First-principles data

* PtSeO<sub>4</sub> (space group Cmcm), at 7.5 GPa: optB88-vdW (remark: doubtful) hole conductivity effective mass (directional harmonic mean) 1.813 m_e
* Pb<sub>3</sub>Sn<sub>3</sub>SSe<sub>5</sub> (space group P3m1): DFT-r2SCAN (remark: doubtful: the gap is so narrow that the bands may be inverted) hole conductivity effective mass (directional harmonic mean) 0.142 m_e
* SrLa<sub>2</sub>SnO<sub>6</sub> (space group R3), +2% biaxial strain in the (0001) plane, other dimensions held: mBJ (remark: doubtful) hole conductivity effective mass (directional harmonic mean) 2.207 m_e
* MgZn<sub>4</sub>S<sub>4</sub>Te (space group I-4m2), on the lattice of MgCd4S4Te: DFT-PBEsol (remark: doubtful) hole conductivity effective mass (directional harmonic mean) 0.552 m_e